First-principles data

Hf₂NbSe₂Te₄ (No. 156), +4.5% equibiaxial strain in (0001)
functional: HSE06+D3(BJ)
density of states within about 0.2 eV of the Fermi level: 0.223 states/eV per atom